Simulation summary

Q: What does PBEsol give for intermetallic TaMoFe4 (space group P-3m1) (-1.2% biaxial strain in the (0001) plane) (remark: doubtful)?
A: The ε⊥ (normal to the (0001) plane) is 1.021 %.

Q: What does MACE-MPA-0 (machine-learned potential) give for intermetallic Ru3Pt2Ni (space group C2/m)?
A: The ΔHf is 0.0 eV/atom.

Task: estimate the r2SCAN result for intermetallic IrMn8 (space group I4/mmm) (on the lattice of IrNi8).
Answer: average nearest-neighbor distance 2.425 Å and average nearest-neighbor distance at the 12-coordinate Mn site 2.495 Å

Task: estimate the PBEsol result for Sn2Ge2Si3 (space group R3m) (-0.8% biaxial strain in the (0001) plane).
Answer: volume per atom 24 Å^3/atom

Task: estimate the LDA result for intermetallic SrRu2Sn2 (space group I4/mmm).
Answer: density of electronic states g(E) within roughly 0.2 eV on either side of the Fermi level 0.566 states/eV per atom

Q: What does LDA give for PuGa (space group I4/mmm) (+1.5% uniaxial strain along [110]) (remark: doubtful: it relaxed to a cell whose proportions differ from the given one's by over 8%)?
A: The volume per atom is 19 Å^3/atom.

Task: estimate the WC result for Rb2PdPtO4 (rubidium palladium platinum oxide) (space group C2) (C2 order).
Answer: density of electronic states g(E) within roughly 0.4 eV on either side of the Fermi level 0.610 states/eV per atom

Q: What does optB88-vdW give for HfWVTe6 (hafnium tungsten vanadium telluride) (space group P3m1) (remark: doubtful: it includes the strain energy of another functional's geometry)?
A: The ΔHf is -0.3 eV/atom.